Computed values

We ran r2SCAN+rVV10 on Cl1 H1 Pa1 [R$\bar{3}$m, no. 166] and found that its distance between nearest hydrogen atoms is 2.27 Å, its Pa–H nearest-neighbor distance is 2.28 Å and its Pa–Cl nearest-neighbor distance is 2.82 Å.